First-principles data

cubic Lu2O3(110)/cubic ZrO2(110) was studied in r²SCAN+rVV10, where its work per unit area to separate the interface into two free surfaces equals 3.41 J m⁻², its minimum atom–atom distance between film and substrate equals 2.08 Å and its interface dipole potential equals -0.59 eV.